{"formula": "Ca6Pd2Ge", "sg": "P31m", "case": "neutral Pd vacancy, 27-atom cell, from the pure elements", "xc": "HSE06", "remark": "doubtful: it includes the strain energy of another functional's geometry", "ΔEf [eV]": 1.65}
{"formula": "TaNb2WS8", "sg": "Imm2", "case": "neutral Ta-on-Nb antisite, 24-atom cell, from the pure elements", "xc": "PET-OMAD-S (machine-learned potential)", "remark": "doubtful: it includes the strain energy of another functional's geometry", "ΔEf [eV]": 0.04}
{"formula": "In6P2As3Sb", "sg": "P2/m", "case": "neutral Sb_P center, 24-atom cell, from the pure elements", "xc": "PET-OMAD-S (machine-learned potential)", "ΔEf [eV]": -0.01}
{"formula": "YGa2AlN4", "sg": "Pmm2", "case": "neutral Al-on-Y antisite, 32-atom cell, from the pure elements", "xc": "SOGGA", "remark": "doubtful: it includes the strain energy of another functional's geometry", "ΔEf [eV]": 0.11}
{"formula": "ordered InAs0.8Sb0.2", "sg": "Cm", "case": "neutral V_As center (site 1 of 2), 30-atom cell, from the pure elements", "xc": "SevenNet-l3i5 (machine-learned potential)", "ΔEf [eV]": 1.69}
{"formula": "Mn2FePdNi8", "sg": "Amm2", "case": "neutral Fe-on-Ni antisite (site 5 of 5), 24-atom cell, from the pure elements", "xc": "HSE06", "remark": "doubtful: it includes the strain energy of another functional's geometry", "ΔEf [eV]": 0.38}
{"formula": "Sc4IrAl3", "sg": "Pmmm", "case": "neutral Sc_Ir center, 32-atom cell, from the pure elements", "xc": "r2SCAN+SOC", "ΔEf [eV]": 3.09}
{"formula": "InAl2As3", "sg": "P3m1", "case": "neutral V_Al center (site 4 of 4), 36-atom cell, from the pure elements", "xc": "LDA", "remark": "doubtful: it includes the strain energy of another functional's geometry", "ΔEf [eV]": 3.19}
{"formula": "Rb2SrCaAs2", "sg": "P-4m2", "case": "neutral Ca vacancy, 24-atom cell, from the pure elements", "xc": "HSE06", "remark": "doubtful: it includes the strain energy of another functional's geometry", "ΔEf [eV]": 3.92}
{"formula": "Al7P2As5", "sg": "I-4m2", "case": "neutral Al_As center (site 2 of 3), 70-atom cell, from the pure elements", "xc": "HSE06", "ΔEf [eV]": 4.26}
{"formula": "ScPt2Sn", "sg": "P63/mmc", "case": "neutral Sc_i center, 32-atom cell, from the pure elements", "xc": "r2SCAN", "remark": "doubtful", "ΔEf [eV]": -0.10}
{"formula": "Mg2TiSiN4", "sg": "Pmn21", "case": "neutral Si vacancy, 32-atom cell, from the pure elements", "xc": "r2SCAN+rVV10", "ΔEf [eV]": 11.99}
{"formula": "Hf2Se3Te", "sg": "P3m1", "case": "neutral Hf vacancy (site 3 of 4), 36-atom cell, from the pure elements", "xc": "HSE06+D3(BJ)", "remark": "doubtful: it includes the strain energy of another functional's geometry", "ΔEf [eV]": 5.34}
{"formula": "Co2PtNi2Al5", "sg": "P4mm", "case": "neutral Al-on-Ni antisite (site 1 of 2), 40-atom cell, from the pure elements", "xc": "PBEsol", "remark": "doubtful", "ΔEf [eV]": 2.05}
{"formula": "MgIr2O6", "sg": "P42/mnm", "case": "neutral V_Mg center, 36-atom cell, from the pure elements", "xc": "r2SCAN+D3(BJ)", "ΔEf [eV]": 7.56}
{"formula": "GaAl3AsSb3", "sg": "P3m1", "case": "neutral Sb-on-As antisite, 32-atom cell, from the pure elements", "xc": "r2SCAN+D3(BJ)-ATM", "ΔEf [eV]": 0.29}